DFT results

- V7AuAg8F48 (C2/m): r²SCAN magnetic moment 0.00 μB per atom
- IrSiSe (P21/c): r²SCAN bulk modulus K 161 GPa
- Sn7Sr16PoO32 (100) (P2/m): r²SCAN specific surface energy 0.91 J/m²
- IrNiCa (101) (Imma), no spin: GGA-PBEsol specific surface energy 1.47 J/m²
- KSiTe2 (P-421c): r²SCAN+rVV10 bulk modulus K 8 GPa
- Zn2AuInTe4 (I-42m): HSEsol calculated E_g^dir 1.05 eV, calculated energy gap including spin-orbit interaction 0.79 eV, crystal density 6.60 g/cm³, decomposition energy (negative if stable) 6 meV/atom
- Ti9PtO20 (P21212): r²SCAN magnetic moment 0.00 μB per atom
- Bi5LaSb2S12 (P21/m): r²SCAN+rVV10 calculated band gap 1.36 eV